compound; case; theory; remark; result
amorphous oxide of In and Ga in the atomic ratio 1:5; O atom (bonded to 3 Ga at 1.88 to 2.04 Å), non-defective cell, melt-quench realization 2; LAK on r²SCAN geometries; "such values missed their lab check; a learned potential made the glass"; ¹⁷O quadrupolar coupling constant C_Q 3.56 MHz
amorphous oxide of In and Zn in the atomic ratio 1:5; In atom (bonded to 5 O at 2.08 to 2.30 Å), non-defective cell, melt-quench realization 1; r²SCAN with semicore states; "such values missed their lab check, which had only other elements; a learned potential made the glass"; C_Q (e²qQ/h) of ¹¹⁵In 117 MHz